Relaxed structures from a DFT study of these cases:
- Si2Cl6 adsorbed on a full inhibitor layer of aniline (bound by aniline → C6H6N* + ½ H2; 4.5 per nm²) on bare TiN(100)
- the reaction Si2Cl6 → Si(SiCl3)Cl2* + Cl* at a full inhibitor layer of aniline (bound by aniline → C6H6N* + ½ H2; 4.5 per nm²) on bare TiN(100)
- the reaction [C6H6N]* + Si2Cl6 → Cl* + [C6H6N]Si(SiCl3)Cl2 at a full inhibitor layer of aniline (bound by aniline → C6H6N* + ½ H2; 4.5 per nm²) on bare TiN(100)
- the reaction Si2Cl6 → SiCl3* + SiCl3* at a full inhibitor layer of aniline (bound by aniline → C6H6N* + ½ H2; 4.5 per nm²) on bare TiN(100)
- Si2Cl6 adsorbed on a full inhibitor layer of aniline (bound by aniline → C6H6N* + ½ H2; 4.5 per nm²), less one molecule per cell, on bare TiN(100)
- the reaction Si2Cl6 → Si(SiCl3)Cl2* + Cl* at a full inhibitor layer of aniline (bound by aniline → C6H6N* + ½ H2; 4.5 per nm²), less one molecule per cell, on bare TiN(100)
- the reaction [C6H5N]H* + Si2Cl6 → [C6H5N]Si(SiCl3)Cl2* + HCl at a full inhibitor layer of aniline (bound by aniline → C6H6N* + ½ H2; 4.5 per nm²), less one molecule per cell, on bare TiN(100)

They can include metastable forms and reference structures, such as a clean host or a free molecule. Learned potentials proposed many of the starting structures, and made any amorphous part.

A slab (C42ClH42N87Ti80), relaxed in r2SCAN+rVV10 with the first 80 atoms held:
252
Lattice="13.3585 0 0 0 13.3585 0 0 0 30" pbc="T T F"
N 0 0 6
N 6.679 0 6
Ti 4.676 0.668 6
Ti 11.355 0.668 6
N 2.672 1.336 6
N 9.351 1.336 6
Ti 0.668 2.004 6
Ti 7.347 2.004 6
N 5.343 2.672 6
N 12.023 2.672 6
Ti 3.34 3.34 6
Ti 10.019 3.34 6
N 1.336 4.008 6
N 8.015 4.008 6
Ti 6.011 4.676 6
Ti 12.691 4.676 6
N 4.008 5.343 6
N 10.687 5.343 6
Ti 2.004 6.011 6
Ti 8.683 6.011 6
N 0 6.679 6
N 6.679 6.679 6
Ti 4.676 7.347 6
Ti 11.355 7.347 6
N 2.672 8.015 6
N 9.351 8.015 6
Ti 0.668 8.683 6
Ti 7.347 8.683 6
N 5.343 9.351 6
N 12.023 9.351 6
Ti 3.34 10.019 6
Ti 10.019 10.019 6
N 1.336 10.687 6
N 8.015 10.687 6
Ti 6.011 11.355 6
Ti 12.691 11.355 6
N 4.008 12.023 6
N 10.687 12.023 6
Ti 2.004 12.691 6
Ti 8.683 12.691 6
Ti 0 0 8.112
Ti 6.679 0 8.112
N 4.676 0.668 8.112
N 11.355 0.668 8.112
Ti 2.672 1.336 8.112
Ti 9.351 1.336 8.112
N 0.668 2.004 8.112
N 7.347 2.004 8.112
Ti 5.343 2.672 8.112
Ti 12.023 2.672 8.112
N 3.34 3.34 8.112
N 10.019 3.34 8.112
Ti 1.336 4.008 8.112
Ti 8.015 4.008 8.112
N 6.011 4.676 8.112
N 12.691 4.676 8.112
Ti 4.008 5.343 8.112
Ti 10.687 5.343 8.112
N 2.004 6.011 8.112
N 8.683 6.011 8.112
Ti 0 6.679 8.112
Ti 6.679 6.679 8.112
N 4.676 7.347 8.112
N 11.355 7.347 8.112
Ti 2.672 8.015 8.112
Ti 9.351 8.015 8.112
N 0.668 8.683 8.112
N 7.347 8.683 8.112
Ti 5.343 9.351 8.112
Ti 12.023 9.351 8.112
N 3.34 10.019 8.112
N 10.019 10.019 8.112
Ti 1.336 10.687 8.112
Ti 8.015 10.687 8.112
N 6.011 11.355 8.112
N 12.691 11.355 8.112
Ti 4.008 12.023 8.112
Ti 10.687 12.023 8.112
N 2.004 12.691 8.112
N 8.683 12.691 8.112
Ti 4.699 0.644 10.21
Ti 11.375 0.675 10.234
N 2.673 1.333 10.247
Ti 0.637 1.978 10.224
Ti 7.356 2.009 10.223
N 5.345 2.677 10.232
Ti 10.021 3.344 10.236
Ti 3.34 3.351 10.238
N 1.335 4.002 10.244
Ti 6.046 4.697 10.219
Ti 12.695 4.677 10.225
N 4.002 5.346 10.242
N 10.68 5.345 10.248
Ti 1.966 6.035 10.223
Ti 8.649 6.002 10.229
N -0.001 6.681 10.249
Ti 4.697 7.328 10.226
Ti 11.388 7.327 10.225
N 2.679 8.015 10.242
N 9.359 8.009 10.243
Ti 0.672 8.681 10.226
Ti 7.351 8.684 10.232
N 5.337 9.355 10.241
N 12.017 9.36 10.241
Ti 3.31 10.03 10.23
Ti 9.988 10.034 10.228
Ti 6.054 11.36 10.224
Ti 12.731 11.374 10.225
Ti 1.973 12.682 10.221
Ti 8.65 12.682 10.224
N 6.68 0.006 10.25
N 13.355 0 10.259
N 9.357 1.33 10.253
N 12.019 2.675 10.27
N 8.024 4.003 10.252
N 6.681 6.689 10.259
N 1.338 10.681 10.253
N 8.018 10.681 10.255
N 4.008 12.018 10.254
N 10.687 12.028 10.251
Ti 2.682 1.349 12.231
Ti 5.342 2.664 12.213
Ti 1.337 4.02 12.24
Ti 3.997 5.343 12.243
Ti 9.344 8.027 12.224
Ti 5.352 9.344 12.223
Ti 12.034 9.345 12.221
Ti 10.674 12.023 12.241
N 4.652 0.676 12.287
N 11.336 0.662 12.337
Ti 9.341 1.351 12.268
N 0.694 1.997 12.318
N 7.349 1.999 12.295
N 10.026 3.344 12.323
N 6.007 4.681 12.301
N 12.692 4.69 12.282
Ti 10.697 5.338 12.266
N 8.695 6.021 12.341
N 4.654 7.35 12.336
N 11.35 7.364 12.327
Ti 2.658 8.011 12.253
N 0.664 8.67 12.309
N 7.35 8.68 12.345
N 3.359 10.017 12.338
N 6.002 11.353 12.314
N 12.678 11.355 12.323
Ti 4.006 12.025 12.269
N 2.028 12.69 12.329
N 8.687 12.697 12.334
Ti 12.044 2.666 12.448
N 3.343 3.337 12.393
N 2.007 6.011 12.357
N 10.033 10.014 12.362
Ti 8.025 4.007 12.502
Ti 6.654 6.674 12.509
Ti 1.36 10.671 12.51
Ti 8.031 10.677 12.548
Ti 6.671 13.349 12.457
Ti 13.351 13.327 12.516
Ti 13.342 6.677 12.563
H 4.816 4.712 14.252
H 10.637 6.448 14.344
N 6.434 0.141 14.428
H 9.822 2.037 14.393
N 7.879 3.863 14.449
H 3.155 8.691 14.385
N 13.349 0.018 14.487
N 13.307 6.563 14.516
N 6.569 6.734 14.514
N 1.24 10.545 14.451
N 7.93 10.799 14.494
H 11.671 11.282 14.626
H 0.541 0.834 14.747
Cl 12.258 2.861 14.741
H 7.492 11.708 14.693
H 6.9 0.982 14.762
H 7.308 4.613 14.829
H 9.438 8.594 14.81
H 0.742 11.349 14.826
H 0.854 6.753 14.941
H 7.213 7.415 14.916
H 5.292 11.172 14.942
C 5.238 13.317 15.091
C 9.07 1.882 15.167
C 4.87 5.145 15.246
C 11.062 5.916 15.193
C 2.476 8.618 15.236
C 4.711 12.027 15.275
C 8.106 2.886 15.381
C 12.442 6.021 15.439
C 1.491 9.609 15.412
H 4.915 2.049 15.491
C 5.819 6.16 15.506
C 11.774 11.851 15.548
C 4.512 1.048 15.615
C 12.635 12.965 15.583
C 8.949 8.954 15.716
C 8.155 10.116 15.657
H 10.01 0.112 15.897
H 9.157 5.262 15.886
H 3.387 3.808 16.001
C 9.25 0.857 16.083
C 10.215 5.299 16.103
H 3.549 6.99 16.093
C 3.576 11.837 16.057
C 2.768 7.715 16.249
C 3.345 0.845 16.336
C 4.115 4.569 16.259
H 3.262 10.83 16.284
C 7.381 2.846 16.589
C 2.877 12.913 16.58
H 2.813 1.699 16.746
C 12.917 5.518 16.665
C 0.831 9.653 16.659
H 10.517 10.523 16.653
C 11.138 11.404 16.701
C 12.779 0.272 16.821
H 6.657 3.628 16.793
H 0.091 10.424 16.828
H 7.012 11.496 16.848
H 0.049 1.155 16.861
H 0.618 5.6 16.881
C 5.984 6.535 16.86
C 9.239 8.348 16.932
C 7.624 10.6 16.874
H 9.899 7.493 16.953
H 6.705 7.308 17.102
C 8.485 0.799 17.24
H 1.988 12.75 17.178
C 10.706 4.763 17.283
C 7.564 1.813 17.493
C 2.094 7.762 17.462
C 12.067 4.894 17.56
C 4.297 4.951 17.581
C 1.125 8.744 17.656
C 5.248 5.934 17.866
C 11.311 12.06 17.912
H 8.632 13.348 17.945
H 10.042 4.258 17.973
C 12.13 13.187 17.957
C 8.716 8.848 18.12
C 7.898 9.975 18.076
H 2.336 7.054 18.244
H 6.975 1.798 18.404
H 3.719 4.494 18.374
H 12.47 4.487 18.48
H 0.594 8.806 18.599
H 10.81 11.699 18.802
H 12.262 0.369 18.888
H 5.409 6.248 18.891
H 7.478 10.38 18.99
H 8.951 8.368 19.062

A molecule (C6Cl5H6NSi2), relaxed in r2SCAN+rVV10:
20
C6Cl5H6NSi2
N -1.066 1.132 0.462
C -0.398 0.54 -0.618
C -0.274 -0.848 -0.705
C 0.432 -1.421 -1.754
C 0.999 -0.628 -2.742
C 0.854 0.753 -2.669
C 0.168 1.337 -1.616
H -1.22 2.125 0.369
H -0.748 -1.487 0.033
H 0.524 -2.499 -1.801
H 1.542 -1.079 -3.562
H 1.286 1.386 -3.435
H 0.075 2.416 -1.555
Si -1.354 0.44 1.992
Cl 0.658 -2.586 2.458
Si 0.552 -0.594 2.887
Cl 2.206 0.34 2.147
Cl 0.522 -0.389 4.916
Cl -2.866 -0.942 2.003
Cl -1.891 2.004 3.191

A slab (C42Cl6H42N87Si2Ti80), relaxed in r2SCAN+rVV10 with the first 80 atoms held:
259
Lattice="13.3585 0 0 0 13.3585 0 0 0 30" pbc="T T F"
N 0 0 6
N 6.679 0 6
Ti 4.676 0.668 6
Ti 11.355 0.668 6
N 2.672 1.336 6
N 9.351 1.336 6
Ti 0.668 2.004 6
Ti 7.347 2.004 6
N 5.343 2.672 6
N 12.023 2.672 6
Ti 3.34 3.34 6
Ti 10.019 3.34 6
N 1.336 4.008 6
N 8.015 4.008 6
Ti 6.011 4.676 6
Ti 12.691 4.676 6
N 4.008 5.343 6
N 10.687 5.343 6
Ti 2.004 6.011 6
Ti 8.683 6.011 6
N 0 6.679 6
N 6.679 6.679 6
Ti 4.676 7.347 6
Ti 11.355 7.347 6
N 2.672 8.015 6
N 9.351 8.015 6
Ti 0.668 8.683 6
Ti 7.347 8.683 6
N 5.343 9.351 6
N 12.023 9.351 6
Ti 3.34 10.019 6
Ti 10.019 10.019 6
N 1.336 10.687 6
N 8.015 10.687 6
Ti 6.011 11.355 6
Ti 12.691 11.355 6
N 4.008 12.023 6
N 10.687 12.023 6
Ti 2.004 12.691 6
Ti 8.683 12.691 6
Ti 0 0 8.112
Ti 6.679 0 8.112
N 4.676 0.668 8.112
N 11.355 0.668 8.112
Ti 2.672 1.336 8.112
Ti 9.351 1.336 8.112
N 0.668 2.004 8.112
N 7.347 2.004 8.112
Ti 5.343 2.672 8.112
Ti 12.023 2.672 8.112
N 3.34 3.34 8.112
N 10.019 3.34 8.112
Ti 1.336 4.008 8.112
Ti 8.015 4.008 8.112
N 6.011 4.676 8.112
N 12.691 4.676 8.112
Ti 4.008 5.343 8.112
Ti 10.687 5.343 8.112
N 2.004 6.011 8.112
N 8.683 6.011 8.112
Ti 0 6.679 8.112
Ti 6.679 6.679 8.112
N 4.676 7.347 8.112
N 11.355 7.347 8.112
Ti 2.672 8.015 8.112
Ti 9.351 8.015 8.112
N 0.668 8.683 8.112
N 7.347 8.683 8.112
Ti 5.343 9.351 8.112
Ti 12.023 9.351 8.112
N 3.34 10.019 8.112
N 10.019 10.019 8.112
Ti 1.336 10.687 8.112
Ti 8.015 10.687 8.112
N 6.011 11.355 8.112
N 12.691 11.355 8.112
Ti 4.008 12.023 8.112
Ti 10.687 12.023 8.112
N 2.004 12.691 8.112
N 8.683 12.691 8.112
N 13.355 0.006 10.242
Ti 4.685 0.657 10.23
Ti 11.342 0.666 10.234
N 2.678 1.332 10.25
N 9.35 1.332 10.239
Ti 0.688 2.025 10.213
Ti 7.359 1.99 10.236
N 5.343 2.678 10.242
N 12.019 2.679 10.239
Ti 3.316 3.345 10.23
Ti 9.987 3.357 10.224
Ti 6.056 4.692 10.23
Ti 12.725 4.688 10.221
N 4.01 5.344 10.247
N 10.688 5.344 10.245
Ti 1.967 6.012 10.227
Ti 8.647 6.006 10.223
Ti 4.702 7.337 10.227
Ti 11.386 7.331 10.223
N 2.681 8.009 10.247
N 9.359 8.01 10.238
Ti 0.676 8.676 10.223
Ti 7.347 8.677 10.234
N 5.338 9.359 10.242
N 12.015 9.353 10.237
Ti 3.308 10.032 10.234
Ti 9.982 10.039 10.22
Ti 12.729 11.339 10.215
Ti 6.055 11.366 10.235
N 10.687 12.024 10.244
Ti 1.995 12.686 10.227
Ti 8.643 12.687 10.221
N 6.672 0.005 10.261
N 1.339 4.013 10.255
N 8.016 4.001 10.257
N 0.001 6.683 10.255
N 6.681 6.686 10.263
N 1.338 10.683 10.253
N 8.015 10.682 10.255
N 4.014 12.02 10.25
Ti 5.352 2.66 12.221
Ti 12.039 2.659 12.22
Ti 4.011 5.353 12.237
Ti 9.351 8.022 12.216
Ti 5.358 9.345 12.226
Ti 12.035 9.358 12.224
Ti 10.689 12.031 12.228
Ti 13.35 13.351 12.233
N 4.646 0.671 12.334
Ti 9.348 1.333 12.262
Ti 2.648 1.351 12.291
N 0.655 1.993 12.286
N 7.343 1.989 12.316
N 3.362 3.348 12.344
N 10.039 3.344 12.315
N 6.016 4.678 12.344
N 12.672 4.675 12.32
Ti 10.694 5.336 12.25
N 8.704 6.017 12.332
N 4.661 7.352 12.344
N 11.345 7.364 12.328
Ti 2.663 8.021 12.252
N 0.668 8.671 12.298
N 7.357 8.681 12.336
N 10.035 10.018 12.337
N 6.011 11.354 12.346
N 12.674 11.366 12.347
Ti 3.987 12.03 12.25
N 1.999 12.693 12.338
N 8.693 12.699 12.321
N 11.36 0.669 12.384
N 2.017 6.02 12.352
N 3.35 10.025 12.354
Ti 1.368 4.029 12.48
Ti 8.039 4 12.502
Ti 6.667 6.67 12.521
Ti 13.326 6.688 12.518
Ti 1.341 10.682 12.496
Ti 6.652 13.342 12.523
Ti 8.057 10.677 12.553
H 10.013 2.024 14.184
H 10.612 6.324 14.329
H 4.894 4.801 14.45
H 3.198 8.861 14.409
N 6.509 0.115 14.504
N 1.23 3.822 14.462
N 8.033 3.822 14.481
N 13.281 6.642 14.497
N 6.681 6.806 14.519
N 1.111 10.531 14.461
N 8.122 10.779 14.505
H 3.197 2.052 14.599
H 9.996 8.837 14.653
H 5.367 11.059 14.724
H 7.593 11.622 14.744
H 6.997 0.956 14.808
H 0.497 4.432 14.814
H 7.318 7.532 14.843
H 0.382 11.152 14.8
C 2.23 1.676 14.938
H 7.427 4.508 14.923
H 0.829 6.865 14.905
C 1.149 2.585 15.039
C 9.378 1.876 15.055
C 11.071 5.905 15.223
C 2.538 8.739 15.267
C 2.129 0.386 15.449
C 8.437 2.88 15.383
C 5.1 5.194 15.441
C 12.447 6.115 15.45
C 1.456 9.631 15.427
H 2.973 13.072 15.378
C 5.115 11.746 15.525
C 5.658 13.047 15.506
H 10.404 0.094 15.638
C 6.053 6.226 15.592
C 9.671 9.242 15.609
C 8.703 10.265 15.639
C 13.332 2.139 15.679
H 12.497 2.828 15.793
C 9.698 0.859 15.945
H 9.181 5.344 16.029
H 3.759 7.217 16.141
C 0.963 13.323 16.073
C 13.253 0.852 16.188
C 10.242 5.416 16.224
C 2.907 7.867 16.285
H 3.722 3.849 16.367
C 4.462 4.624 16.535
H 0.918 12.337 16.516
C 5.345 0.534 16.59
H 5.718 1.551 16.579
C 0.744 9.565 16.646
H 4.011 10.279 16.625
C 4.377 11.298 16.616
H 12.349 0.544 16.702
C 7.934 2.865 16.703
C 12.945 5.754 16.722
H 11.033 8.021 16.72
C 10.273 8.79 16.777
H 13.233 10.203 16.778
H 0.643 5.892 16.92
C 6.346 6.635 16.913
C 8.345 10.78 16.905
H 7.241 3.647 17.005
H 7.59 11.558 16.953
H 7.078 7.424 17.065
C 9.144 0.831 17.216
C 10.75 5.072 17.468
C 2.218 7.849 17.491
C 8.287 1.866 17.592
C 4.597 0.082 17.663
C 12.112 5.249 17.704
C 1.127 8.703 17.656
C 4.119 12.132 17.695
C 4.761 5.048 17.825
H 9.386 0.031 17.904
C 5.711 6.056 17.998
C 9.916 9.319 18.012
C 8.94 10.313 18.063
H 10.096 4.687 18.24
H 2.523 7.175 18.282
H 4.381 0.761 18.482
H 3.548 11.771 18.541
H 7.865 1.877 18.591
Cl 1.76 2.717 18.584
H 0.559 8.684 18.58
H 4.264 4.605 18.679
H 12.532 4.996 18.671
H 10.387 8.957 18.917
H 5.957 6.399 18.996
H 8.64 10.732 19.017
Cl 11.91 2.022 19.271
Cl 0.596 11.937 19.471
Si 0.442 2.126 20.013
Si 1.028 0.025 20.834
Cl 3.022 13.352 21.248
Cl 0.488 3.473 21.543
Cl 13.333 13.029 22.539

A slab (C42Cl6H42N87Si2Ti80), relaxed in r2SCAN+rVV10 with the first 80 atoms held:
259
Lattice="13.3585 0 0 0 13.3585 0 0 0 30" pbc="T T F"
N 0 0 6
N 6.679 0 6
Ti 4.676 0.668 6
Ti 11.355 0.668 6
N 2.672 1.336 6
N 9.351 1.336 6
Ti 0.668 2.004 6
Ti 7.347 2.004 6
N 5.343 2.672 6
N 12.023 2.672 6
Ti 3.34 3.34 6
Ti 10.019 3.34 6
N 1.336 4.008 6
N 8.015 4.008 6
Ti 6.011 4.676 6
Ti 12.691 4.676 6
N 4.008 5.343 6
N 10.687 5.343 6
Ti 2.004 6.011 6
Ti 8.683 6.011 6
N 0 6.679 6
N 6.679 6.679 6
Ti 4.676 7.347 6
Ti 11.355 7.347 6
N 2.672 8.015 6
N 9.351 8.015 6
Ti 0.668 8.683 6
Ti 7.347 8.683 6
N 5.343 9.351 6
N 12.023 9.351 6
Ti 3.34 10.019 6
Ti 10.019 10.019 6
N 1.336 10.687 6
N 8.015 10.687 6
Ti 6.011 11.355 6
Ti 12.691 11.355 6
N 4.008 12.023 6
N 10.687 12.023 6
Ti 2.004 12.691 6
Ti 8.683 12.691 6
Ti 0 0 8.112
Ti 6.679 0 8.112
N 4.676 0.668 8.112
N 11.355 0.668 8.112
Ti 2.672 1.336 8.112
Ti 9.351 1.336 8.112
N 0.668 2.004 8.112
N 7.347 2.004 8.112
Ti 5.343 2.672 8.112
Ti 12.023 2.672 8.112
N 3.34 3.34 8.112
N 10.019 3.34 8.112
Ti 1.336 4.008 8.112
Ti 8.015 4.008 8.112
N 6.011 4.676 8.112
N 12.691 4.676 8.112
Ti 4.008 5.343 8.112
Ti 10.687 5.343 8.112
N 2.004 6.011 8.112
N 8.683 6.011 8.112
Ti 0 6.679 8.112
Ti 6.679 6.679 8.112
N 4.676 7.347 8.112
N 11.355 7.347 8.112
Ti 2.672 8.015 8.112
Ti 9.351 8.015 8.112
N 0.668 8.683 8.112
N 7.347 8.683 8.112
Ti 5.343 9.351 8.112
Ti 12.023 9.351 8.112
N 3.34 10.019 8.112
N 10.019 10.019 8.112
Ti 1.336 10.687 8.112
Ti 8.015 10.687 8.112
N 6.011 11.355 8.112
N 12.691 11.355 8.112
Ti 4.008 12.023 8.112
Ti 10.687 12.023 8.112
N 2.004 12.691 8.112
N 8.683 12.691 8.112
N 13.353 0.006 10.244
Ti 4.685 0.655 10.23
Ti 11.341 0.667 10.238
N 2.677 1.332 10.249
N 9.35 1.33 10.242
Ti 0.685 2.026 10.215
Ti 7.361 1.99 10.236
N 5.343 2.677 10.242
N 12.019 2.679 10.243
Ti 3.318 3.345 10.226
Ti 9.989 3.353 10.228
Ti 6.056 4.693 10.23
Ti 12.724 4.689 10.224
N 4.011 5.345 10.247
N 10.688 5.343 10.247
Ti 1.968 6.011 10.227
Ti 8.649 6.006 10.226
Ti 4.704 7.337 10.227
Ti 11.384 7.331 10.224
N 2.681 8.009 10.248
N 9.359 8.01 10.242
Ti 0.674 8.675 10.223
Ti 7.348 8.678 10.235
N 5.338 9.359 10.243
N 12.014 9.353 10.238
Ti 3.307 10.032 10.237
Ti 9.981 10.038 10.223
Ti 12.727 11.34 10.22
Ti 6.052 11.365 10.236
N 10.686 12.024 10.246
Ti 1.992 12.685 10.227
Ti 8.643 12.685 10.225
N 6.672 0.004 10.261
N 1.339 4.013 10.251
N 8.017 4 10.259
N 0.001 6.683 10.256
N 6.682 6.685 10.262
N 1.337 10.682 10.253
N 8.014 10.682 10.255
N 4.012 12.02 10.252
Ti 5.35 2.661 12.219
Ti 12.043 2.658 12.229
Ti 4.016 5.353 12.236
Ti 9.35 8.023 12.222
Ti 5.357 9.343 12.226
Ti 12.035 9.357 12.222
Ti 10.688 12.03 12.231
Ti 13.352 13.346 12.24
N 4.64 0.673 12.325
Ti 9.344 1.332 12.271
Ti 2.644 1.355 12.286
N 0.655 1.999 12.286
N 7.339 1.989 12.314
N 3.365 3.345 12.336
N 10.041 3.343 12.316
N 6.017 4.677 12.342
N 12.676 4.677 12.325
Ti 10.696 5.336 12.252
N 2.018 6.023 12.349
N 8.705 6.014 12.333
N 4.662 7.352 12.345
N 11.342 7.364 12.328
Ti 2.662 8.018 12.251
N 0.667 8.669 12.297
N 7.358 8.682 12.336
N 10.033 10.02 12.343
N 6.006 11.353 12.339
Ti 3.985 12.029 12.253
N 1.999 12.692 12.336
N 8.688 12.697 12.327
N 11.36 0.668 12.384
N 3.349 10.024 12.355
N 12.674 11.364 12.351
Ti 1.38 4.041 12.468
Ti 8.039 4 12.498
Ti 6.669 6.669 12.521
Ti 13.322 6.691 12.52
Ti 1.34 10.678 12.494
Ti 6.646 13.341 12.515
Ti 8.052 10.682 12.557
H 10.027 1.988 14.186
H 10.607 6.254 14.349
H 3.2 8.843 14.402
N 6.438 0.117 14.491
N 8.041 3.8 14.479
N 1.316 3.906 14.46
H 4.88 4.816 14.45
N 13.267 6.681 14.503
N 6.698 6.797 14.515
N 1.113 10.516 14.463
N 8.061 10.768 14.513
H 3.093 1.946 14.647
H 10.034 8.941 14.666
H 6.918 0.961 14.797
H 0.64 4.585 14.798
H 7.351 7.507 14.84
H 0.368 11.121 14.791
H 5.28 11.069 14.756
H 7.511 11.593 14.765
C 2.076 1.665 14.932
H 7.437 4.477 14.937
H 0.797 6.964 14.914
C 9.316 1.787 14.987
C 1.09 2.677 15.012
C 11.093 5.845 15.234
C 8.396 2.805 15.342
C 2.555 8.736 15.274
H 2.579 12.973 15.317
C 1.811 0.374 15.379
C 5.106 5.198 15.442
C 1.474 9.631 15.436
C 5.517 13.1 15.448
C 12.456 6.122 15.462
C 4.974 11.799 15.5
H 10.219 13.268 15.484
C 13.207 2.347 15.595
C 6.075 6.214 15.589
C 9.566 9.193 15.617
C 8.536 10.155 15.647
H 12.45 3.121 15.702
C 9.537 0.688 15.813
C 0.572 0.062 15.928
H 9.238 5.17 16.034
C 12.965 1.063 16.051
C 10.293 5.297 16.229
H 3.804 7.241 16.157
C 2.951 7.889 16.304
H 0.392 12.436 16.338
H 5.497 1.66 16.422
H 3.719 3.868 16.37
C 5.134 0.64 16.467
H 12.014 0.842 16.521
C 4.473 4.629 16.538
C 7.847 2.731 16.643
H 3.842 10.376 16.628
C 4.193 11.398 16.581
C 12.97 5.787 16.736
H 10.877 7.927 16.739
C 0.786 9.585 16.67
C 10.061 8.637 16.791
H 13.277 10.224 16.81
H 0.658 5.983 16.937
C 6.393 6.607 16.91
C 8.008 10.498 16.912
C 8.915 0.592 17.048
H 7.183 3.525 16.973
H 7.206 11.228 16.958
H 7.139 7.383 17.06
C 4.344 0.234 17.527
C 8.106 1.651 17.468
C 10.82 4.964 17.469
C 2.288 7.896 17.525
C 3.882 12.28 17.607
C 12.169 5.219 17.71
C 1.196 8.748 17.692
H 9.075 13.088 17.681
C 4.794 5.036 17.828
C 5.763 6.027 17.998
C 9.528 8.989 18.026
C 8.493 9.921 18.072
H 10.187 4.532 18.235
H 4.086 0.951 18.298
Cl 1.777 2.933 18.344
H 2.613 7.242 18.324
H 7.642 1.616 18.448
H 3.28 11.955 18.447
H 0.647 8.75 18.628
H 4.3 4.594 18.684
H 12.605 4.971 18.673
H 9.917 8.544 18.934
H 6.028 6.358 18.996
H 8.06 10.206 19.025
Cl 11.382 1.693 19.379
Cl 0.183 12.51 19.395
Si 12.989 0.878 20.321
Si 1.39 2.408 20.263
Cl 3.049 1.572 21.1
Cl 0.856 4.067 21.323
Cl 12.522 0.48 22.262
